compound	symmetry	case	method	interatomic distance of the most elongated Ni-Si neighbor pair at 11.4% applied shear strain [angstrom]
NiSi	Pnma	MnP prototype, b < a < c setting, pure shear stress on (100) along [010], other strains free to relax	r2SCAN	2.579